Calculated properties

A neutral V_Bi center in Bi2O3 (Pa-3, no. 205) was studied in r2SCAN, where its total magnetic moment change ΔM upon vacancy formation equals 1 μB.